Simulation summary

## hafnium platinum selenide Hf3PtSe8 (space group C2/m, monoclinic), two-dimensional crystal, 1L
rVV10 results
ionization potential (IP): 5.47 eV

## TiGeO4(100) (space group I-4m2, tetragonal), 7.4-Å-thick slab
DFT-PBEsol results
ionization potential (IP): 7.37 eV

## sodium lithium cobalt hydride Na2LiCoH6 (space group Fm-3m, cubic), (110) slab, 9.9-Å-thick slab
DFT (LDA) results
ionization potential (IP): 4.31 eV

## ordered Mg0.5Cd0.5S0.5Se0.5(11-20) (space group P3m1, trigonal), 6.3-Å-thick slab
mBEEF results
ionization potential (IP): 6.53 eV

## strontium platinum hydride SrPtH4 (space group Immm, orthorhombic), (001) slab, 10.5-Å-thick slab
hybrid DFT (HSE06) results
ionization potential (IP): 6.72 eV

## indium fluoride In2F3 (space group C2/m, monoclinic), (110) slab, 8.2-Å-thick slab
rVV10 results
ionization potential (IP): 5.48 eV

## Ca3SeC3(11-20) (space group P-6m2, hexagonal), 10.1-Å-thick slab
TASK results
ionization potential (IP): 2.98 eV

## mercury bismuth arsenide HgBiAs (space group P3m1, trigonal), (11-20) slab, 4.1-Å-thick slab
DFT (LDA) results
ionization potential (IP): 4.65 eV

## francium rubidium bromide FrRb2Br3 (space group P-3m1, trigonal), (10-10) slab, 17.1-Å-thick slab
DFT-PBEsol results
ionization potential (IP): 4.81 eV

## UO2F2, two-dimensional crystal
DFT (r2SCAN) results
ionization potential (IP): 9.22 eV

## hafnium zirconium tin sulfide HfZrSnS6, Ti_Sn defect in a sheet, substitution level 1/4
BLYP results
ionization potential (IP): 6.34 eV

## ordered AgGaS0.5Se1.5(100) (space group C2, monoclinic), 16.3-Å-thick slab
rev-vdW-DF2 results
ionization potential (IP): 6.03 eV

## cesium strontium zinc sulfide Cs2SrZn2S4 (space group C2/m, monoclinic), (010) slab, 8.1-Å-thick slab
DFT (r2SCAN) results
ionization potential (IP): 4.27 eV

## In2Ga2N3As (space group R3m), (11-20) surface, 7.1 Å film
DFT-PBEsol results
ionization potential (IP): 4.99 eV

## Ca3SnSe4 (space group P4/mmm), (110) surface, 14.7 Å film
hybrid DFT (HSE06) results
ionization potential (IP): 4.03 eV

## BaO6Cl2(010) (space group Fdd2, orthorhombic), 6.7-Å-thick slab
hybrid DFT (HSE06) results
ionization potential (IP): 8.21 eV

## copper tin chloride Cu2SnCl6 (space group R3, rhombohedral), two-dimensional crystal, 1L
HISS results
ionization potential (IP): 7.61 eV

## scandium indium zinc selenide ScInZnSe3 (space group Cmcm, orthorhombic), (110) slab, 3.7-Å-thick slab
vdW-DF results
ionization potential (IP): 4.87 eV

## Cu2GeS3(010) (space group Imm2, orthorhombic), 22.1-Å-thick slab
r²SCAN+SOC results
ionization potential (IP): 4.80 eV

## calcium magnesium germanide CaMgGe (space group Pnma, orthorhombic), (001) slab, 8.3-Å-thick slab
r²SCAN+rVV10 results
ionization potential (IP): 2.66 eV

## Ca2ZnO3 (space group Immm), (001) surface, 14.5 Å film
LDA+U results
ionization potential (IP): 3.37 eV

## SrAgBi (space group F-43m), (110) surface, 10.0 Å film
HISS+SOC results
ionization potential (IP): 3.82 eV

## ordered GaP0.6Sb0.4(100) (space group Imm2, orthorhombic), 8.1-Å-thick slab
DFT-PBEsol results
ionization potential (IP): 5.00 eV

## KOsF6 (space group R-3), (11-20) surface, 7.5 Å film
optPBE-vdW results
ionization potential (IP): 7.54 eV

## MgZn2SSe2(010) (space group Imm2, orthorhombic), 10.0-Å-thick slab
DFT-PBEsol results
ionization potential (IP): 5.83 eV

## NaBeSb (space group P63/mmc), (11-20) surface, 4.1 Å film
TASK results
ionization potential (IP): 4.47 eV

## tetragonal perovskite CsSrCl3(100), 3.9-Å-thick slab
hybrid DFT (HSE06) results
ionization potential (IP): 7.26 eV

## Rb2HOBr (space group P21/m), (010) surface, 4.4 Å film
HISS results
ionization potential (IP): 6.44 eV

## rubidium cobalt bismuth chloride RbCoBiCl6 (space group P312, trigonal), (11-20) slab, 6.7-Å-thick slab
r²SCAN+rVV10 results
ionization potential (IP): 6.56 eV

## silver aluminum fluoride Ag2AlF5, film, in (010) orientation,, around 14 Å in thickness, indices relative to the ordered structure's axes
DFT (r2SCAN) results
ionization potential (IP): 7.10 eV

## strontium gallium oxide Sr3Ga2O6 (space group I4/mmm, tetragonal), (101) slab, 3.8-Å-thick slab
DFT (r2SCAN) results
ionization potential (IP): 5.38 eV

## PbGe2Br6, sheet
DFT (LDA) results
ionization potential (IP): 6.74 eV